Calculated properties

Q: What does CCSD(T)//ωB97X-D3(BJ) give for the gas-phase dissociative ionization e⁻ + AlMe2(acac) → AlMe(acac) + CH3⁺ + 2 e⁻ (acac: acetylacetonato) (remark: not checked against measurements)?
A: The 0 K thermochemical limit for the reaction is 13.56 eV.

Task: estimate the PBE0-D3(BJ)//ωB97X-D3(BJ) result for the gas-phase DEA channel Co(CO)2(NO)(thf) + e⁻ → Co(CO)2(NO)⁻ + THF (thf: tetrahydrofuran) (remark: not checked against measurements).
Answer: 0 K thermochemical limit for the reaction -1.03 eV

Q: What does PBE0-D3(BJ)//ωB97X-D3(BJ) give for the gas-phase dissociative electron attachment e⁻ + TeCl(NiPr2) → Te(NiPr2) + Cl⁻ (remark: not checked against measurements)?
A: The 0 K thermochemical limit for the reaction is -0.78 eV.

Task: estimate the B2GP-PLYP-D3(BJ)//ωB97X-D3(BJ) result for the gas-phase dissociative ionization e⁻ + Si(OMe)3(dmp) → Si(OMe)2(dmp) + OCH3⁺ (rearranged) + 2 e⁻ (dmp: 3-dimethylaminopropyl) (remark: not checked against measurements).
Answer: 0 K thermochemical limit for the reaction 12.27 eV

Q: What does PBE0-D3(BJ)//ωB97X-D3(BJ) give for the gas-phase dissociative ionization e⁻ + VCpF → VCp + F⁺ + 2 e⁻ (remark: not checked against measurements)?
A: The 0 K thermochemical limit for the reaction is 23.94 eV.

Task: estimate the B2GP-PLYP-D3(BJ)//ωB97X-D3(BJ) result for the gas-phase dissociative ionization e⁻ + MoO2Cl2(thf) → MoO2Cl2 + THF⁺ + 2 e⁻ (thf: tetrahydrofuran) (remark: not checked against measurements).
Answer: 0 K thermochemical limit for the reaction 9.98 eV

Task: estimate the B2GP-PLYP-D3(BJ)//ωB97X-D3(BJ) result for the gas-phase dissociative electron attachment e⁻ + GeMe3(NiPr2) → GeMe2(NiPr2) + CH3⁻ (remark: not checked against measurements).
Answer: 0 K thermochemical limit for the reaction 3.26 eV

Task: estimate the B2GP-PLYP-D3(BJ)//ωB97X-D3(BJ) result for the gas-phase ion-pair formation e⁻ + SiCl(NMe2) → SiCl⁻ + NMe2⁺ (rearranged) + e⁻ (remark: not checked against measurements).
Answer: 0 K thermochemical limit for the reaction 8.62 eV

Q: What does PBE0-D3(BJ)//ωB97X-D3(BJ) give for the gas-phase dissociative electron attachment e⁻ + VEt3(OH) → VEt2(OH) + C2H5⁻ (remark: not checked against measurements)?
A: The 0 K thermochemical limit for the reaction is 2.33 eV.

Q: What does r2SCAN-D4//ωB97X-D3(BJ) give for the gas-phase dissociative electron attachment e⁻ + Ru(acac)2(cod) → Ru(acac)2⁻ + cod (acac: acetylacetonato, cod: 1,5-cyclooctadiene) (remark: not checked against measurements)?
A: The 0 K thermochemical limit for the reaction is 1.30 eV.

Q: What does CCSD(T)//ωB97X-D3(BJ) give for the gas-phase dissociative electron attachment e⁻ + LaCl3(NHMe2) → LaCl3⁻ + HNMe2 (remark: not checked against measurements)?
A: The 0 K thermochemical limit for the reaction is -0.02 eV.

Q: What does CCSD(T)//ωB97X-D3(BJ) give for the gas-phase dissociative ionization e⁻ + Nb(NtBu)Br → NbBr⁺ + NtBu + 2 e⁻ (remark: not checked against measurements; some of this molecule's thresholds have a large triples correction)?
A: The 0 K thermochemical limit for the reaction is 12.85 eV.

Task: estimate the ωB97M-V//ωB97X-D3(BJ) result for the gas-phase dissociative ionization e⁻ + Hf(NiPr2)(OMe)3 → Hf(OMe)3 + NiPr2⁺ (rearranged) + 2 e⁻ (remark: not checked against measurements).
Answer: 0 K thermochemical limit for the reaction 8.62 eV

Q: What does B2GP-PLYP-D3(BJ)//ωB97X-D3(BJ) give for the gas-phase ion-pair formation e⁻ + Pt(vtms)(CO)2 → Pt(vtms)(CO)⁻ + CO⁺ + e⁻ (vtms: vinyltrimethylsilane) (remark: not checked against measurements)?
A: The 0 K thermochemical limit for the reaction is 14.53 eV.

Task: estimate the PBE0-D3(BJ)//ωB97X-D3(BJ) result for gas-phase DEA to NbF5(py) forming NbF4(py)⁻ + F (py: pyridine) (remark: not checked against measurements).
Answer: 0 K thermochemical limit for the reaction 3.95 eV

Task: estimate the CCSD(T)//ωB97X-D3(BJ) result for the gas-phase dissociative ionization e⁻ + GaMe2(iBu) → GaMe(iBu) + CH3⁺ + 2 e⁻ (remark: not checked against measurements).
Answer: 0 K thermochemical limit for the reaction 13.07 eV

Q: What does B2GP-PLYP-D3(BJ)//ωB97X-D3(BJ) give for the gas-phase ion-pair formation e⁻ + Hf(OMe)4(py) → Hf(OMe)3(py)⁺ + OCH3⁻ + e⁻ (py: pyridine) (remark: not checked against measurements)?
A: The 0 K thermochemical limit for the reaction is 7.35 eV.

Task: estimate the r2SCAN-D4//ωB97X-D3(BJ) result for the gas-phase ion-pair formation e⁻ + La(OH)(OiPr)2 → La(OiPr)2⁺ + OH⁻ + e⁻ (remark: not checked against measurements).
Answer: 0 K thermochemical limit for the reaction 8.02 eV

Task: estimate the r2SCAN-D4//ωB97X-D3(BJ) result for the gas-phase dissociative electron attachment e⁻ + Zr(NMe2)3(OSiH3) → Zr(NMe2)3⁻ + SiH3O (remark: not checked against measurements).
Answer: 0 K thermochemical limit for the reaction 5.57 eV

Q: What does PBE0-D3(BJ)//ωB97X-D3(BJ) give for the gas-phase dissociative ionization e⁻ + Ti(vinyl)(NMe2)3 → Ti(vinyl)(NMe2)2⁺ + NMe2 + 2 e⁻ (remark: not checked against measurements)?
A: The 0 K thermochemical limit for the reaction is 9.04 eV.

Q: What does CCSD(T)//ωB97X-D3(BJ) give for the gas-phase dissociative ionization e⁻ + InMe(NMe2) → InMe + NMe2⁺ (rearranged) + 2 e⁻ (remark: not checked against measurements)?
A: The 0 K thermochemical limit for the reaction is 6.82 eV.

Q: What does B2GP-PLYP-D3(BJ)//ωB97X-D3(BJ) give for the gas-phase ion-pair formation e⁻ + NbF5(SMe2) → NbF4(SMe2)⁺ + F⁻ + e⁻ (remark: not checked against measurements)?
A: The 0 K thermochemical limit for the reaction is 9.05 eV.

Q: What does PBE0-D3(BJ)//ωB97X-D3(BJ) give for the gas-phase dissociative ionization e⁻ + Pt(MeCp)HMe2 → Pt(MeCp)HMe⁺ + CH3 + 2 e⁻ (remark: not checked against measurements)?
A: The 0 K thermochemical limit for the reaction is 9.11 eV.

Q: What does B2GP-PLYP-D3(BJ)//ωB97X-D3(BJ) give for the gas-phase dissociative ionization e⁻ + Zr(OMe)4(NHMe2) → Zr(OMe)3(NHMe2)⁺ + OCH3 + 2 e⁻ (remark: not checked against measurements)?
A: The 0 K thermochemical limit for the reaction is 8.95 eV.